First-principles data

At the SevenNet-0+D3(BJ) (machine-learned potential) level, CaZn2H3O3F3 [Cm] shows an energy of mixing from CaHOF and ZnHOF in the R3m structure of 0.448 meV/atom.